Q: What does r²SCAN give for Sc12In3Sn (P4/mmm, tetragonal)?
A: The log moment slope with log volume is 0.19 and the hydrostatic bulk modulus is 66.4 GPa.